chalcopyrite CuGaSe2 [I-42d], Au substituting for Cu, 1 in 10 / PBEsol / substitution energy E_sub 0.73 eV
D88 Ti5Si3, Ti-site vanadium (8-fold site), sublattice concentration 1/30 / r²SCAN / substitution energy E_sub 0.04 eV
ordered Ba0.5Sr0.25Ca0.25 [F-43m], Cd_Ca center, sublattice concentration 1/8 / HSE06 (remark: doubtful: it includes the strain energy of another functional's geometry) / substitution energy E_sub -0.04 eV
SnAlO3 [P-31m], Cd_Al center, sublattice concentration 1/6 / LDA (remark: doubtful: it includes the strain energy of another functional's geometry) / substitution energy E_sub 8.41 eV
In6TeS3Se2 [P3m1], O_S center (site 2 of 3), sublattice concentration 1/9 / r2SCAN+D3(BJ) / substitution energy E_sub -0.56 eV
Mg3HgSe4 [Pmn21], Zn substituting for Hg, 1 in 4 / vdW-DF-cx (remark: doubtful: it includes the strain energy of another functional's geometry) / substitution energy E_sub -0.66 eV
Ag3RuCa2O6 [C2/m], Zn_Ag center (3-fold site), sublattice concentration 1/9 / r²SCAN (remark: not the ground state) / substitution energy E_sub -1.25 eV
Fe2Si [P-3m1], Sn_Si center, sublattice concentration 1/12 / PBEsol / substitution energy E_sub 2.61 eV
ZnCd5S5Se [R3], Br_S center (site 3 of 3), sublattice concentration 1/10 / MACE-MPA-0 (machine-learned potential) / substitution energy E_sub 0.23 eV
TlSnCl3 [R-3], Ga substituting for Sn, 1 in 6 / rVV10 / substitution energy E_sub 1.11 eV
Ga6AsSb5 [R3], Pb substituting for Ga (site 4 of 4), 1 in 12 / r²SCAN / substitution energy E_sub 1.36 eV
CuAg2 [P-3m1], Li_Ag center (site 1 of 3), sublattice concentration 1/24 / N12 (remark: doubtful: it includes the strain energy of another functional's geometry) / substitution energy E_sub -0.36 eV
Hf2Ge [I4/mcm], Ni substituting for Ge, 1 in 8 / r²SCAN / substitution energy E_sub 1.63 eV
GeSi5 [Amm2], C_Ge center, sublattice concentration 1/12 / PET-OMat-S (machine-learned potential) / substitution energy E_sub 1.40 eV
epsilon-TaN [P-62m], Ce_Ta center (3-fold site), sublattice concentration 1/18 / r²SCAN / substitution energy E_sub 1.22 eV
Ga4NAs2Sb [I-42m], O_N center, sublattice concentration 1/4 / r2SCAN+D3(BJ)-ATM / substitution energy E_sub -1.26 eV
InPd6Sb [P-6m2], Zn_In center, sublattice concentration 1/6 / r²SCAN / substitution energy E_sub 0.52 eV
Al6Cu3Ni2Pt [P4mm], Pd_Ni center (site 1 of 2), sublattice concentration 1/8 / HSE06 (remark: doubtful: it includes the strain energy of another functional's geometry) / substitution energy E_sub -0.58 eV
Si4C [C2], As_Si center (site 4 of 5), sublattice concentration 1/32 / LDA (remark: doubtful: it includes the strain energy of another functional's geometry) / substitution energy E_sub 1.44 eV
Ru2CaP2 [I4/mmm], K_Ca center, sublattice concentration 1/5 / PBEsol / substitution energy E_sub 2.22 eV
La2YLuO6 [P21/c], Ti substituting for Lu, 1 in 4 / r²SCAN / substitution energy E_sub 1.88 eV
AlMoNbC [P63mc], Cr_Mo center, sublattice concentration 1/8 / r²SCAN / substitution energy E_sub 0.55 eV
Sc6SiSe3S2 [C2/m], In_Sc center (site 2 of 2), sublattice concentration 1/18 / HSE06 (remark: doubtful: it includes the strain energy of another functional's geometry) / substitution energy E_sub 3.57 eV
ScNi6Si6 [P-31m], Co substituting for Ni, 1 in 18 / HSE06 / substitution energy E_sub 0.58 eV
B2 RuTi, As_Ti center, sublattice concentration 1/16 / rev-vdW-DF2 (remark: doubtful: it includes the strain energy of another functional's geometry) / substitution energy E_sub 0.91 eV
Al4NPAs2 [Pmm2], C_N center, sublattice concentration 1/4 / r²SCAN / substitution energy E_sub 2.56 eV
Ruddlesden-Popper Ba2ZrO4 [I4/mmm], Ag substituting for Zr, 1 in 5 / MS-PBEl (remark: doubtful: it includes the strain energy of another functional's geometry) / substitution energy E_sub 11.21 eV
Zn2PdMg5 [Fmmm], Ag_Pd center, sublattice concentration 1/4 / optB88-vdW (remark: doubtful: it includes the strain energy of another functional's geometry) / substitution energy E_sub 1.06 eV
HfCu2Rb2Te4 [C222], Bi_Te center, sublattice concentration 1/16 / PET-OMat-S (machine-learned potential) / substitution energy E_sub 1.88 eV
Bi2Ge3O9 [P63/m], C_Ge center, sublattice concentration 1/6 / LDA (remark: doubtful: it includes the strain energy of another functional's geometry) / substitution energy E_sub 1.76 eV
Ga2Mo2C [P63/mmc], Pd_Mo center, sublattice concentration 1/16 / r2SCAN+SOC (remark: doubtful: it includes the strain energy of another functional's geometry) / substitution energy E_sub 0.55 eV
SnSi7C2Ge6 [Cm], B_C center (4-fold site), sublattice concentration 1/6 / optB86b-vdW (remark: doubtful: it includes the strain energy of another functional's geometry) / substitution energy E_sub -0.68 eV